Computed values

Formula	Space group	Case	Functional	Remark	Defect formation energy [eV]
monoclinic GeSi₁₁C₂	Cm	neutral Si_C (site 2 of 2), supercell size: 28 atoms, reference: pure elements	HSE06 hybrid DFT	doubtful: it includes the strain energy of another functional's geometry	-1.2
orthorhombic Y₂NCl₃	Pbcn	neutral v_Cl (8-fold site), supercell size: 24 atoms, reference: pure elements	HSE06 hybrid DFT	doubtful: it includes the strain energy of another functional's geometry	4.3
tetragonal K₂TiNbO₆	P4mm	neutral v_O (site 4 of 4), supercell size: 30 atoms, reference: pure elements	HSE06 hybrid DFT	doubtful: it includes the strain energy of another functional's geometry	-1.7
CuCoCr4S8	F-43m	neutral Cr vacancy, 28-atom cell, from the pure elements	PET-OMat-S (machine-learned potential)	-	3.2
trigonal Pt₂S₂SeTe	P3m1	neutral Hᵢ, supercell size: 36 atoms, reference: pure elements	r²SCAN+D3(BJ)	-	0.5
double perovskite Cs₂NaYCl₆	-	neutral Hᵢ, supercell size: 30 atoms, reference: pure elements	r2SCAN meta-GGA	doubtful: it includes the strain energy of another functional's geometry	2.4
monoclinic Si₂CGe	Pm	neutral v_Si (site 3 of 8), supercell size: 32 atoms, reference: pure elements	r2SCAN meta-GGA	doubtful	1.5
tetragonal Y₈Ge₅Te	I4̄	neutral Y_Ge (site 1 of 2), supercell size: 28 atoms, reference: pure elements	r2SCAN meta-GGA	-	4.9
orthorhombic HfTa₃C₄	Cmmm	neutral v_Ta (site 2 of 2), supercell size: 32 atoms, reference: pure elements	HSE06 hybrid DFT	doubtful: it includes the strain energy of another functional's geometry	5.6
cubic Sc₄Os₇Ge₆	Im3̄m	neutral v_Os (6-fold site), supercell size: 34 atoms, reference: pure elements	PET-OMAD-S (machine-learned potential)	-	1.9
Zn2TiO4	Imma	neutral Ti vacancy, 28-atom cell, from the pure elements	vdW-DF-C09	doubtful: it includes the strain energy of another functional's geometry	14.4
rhombohedral PdNi₂Sn₄	R3̄m	neutral Snᵢ, supercell size: 28 atoms, reference: pure elements	BEEF-vdW	doubtful: it includes the strain energy of another functional's geometry	2.3
triclinic BiInTe₃	P1̄	neutral v_Bi, supercell size: 30 atoms, reference: pure elements	MS1	doubtful: it includes the strain energy of another functional's geometry	0.9
tetragonal ZrRh₅P	P4/mmm	neutral v_Rh (12-fold site), supercell size: 28 atoms, reference: pure elements	SG4	-	2.4
HfTi4Se5Te5	P3m1	neutral Ti vacancy (site 2 of 4), 45-atom cell, from the pure elements	HSE06+D3(BJ)	doubtful: it includes the strain energy of another functional's geometry	7.3
orthorhombic K₂P₃	Fddd	neutral v_P (site 1 of 2), 40-atom supercell, K-rich conditions	PET-OMat-S (machine-learned potential)	-	-0.1